Crystal	Symmetry	Case	Functional	Ionization potential [eV]
monoclinic Be2ZnSe3(010) slab	Cc	5.6 Å thin film	BEEF-vdW	6.1
ScAgSe2	P-3m1	(10-10) surface, 16.7 Å film	LAK	5.7
monoclinic CdClI	P2_1/m	freestanding sheet, 3 layers thick	LDA	6.6
Sr3SSe2	Immm	(010) surface, 6.1 Å film	HSE	5.1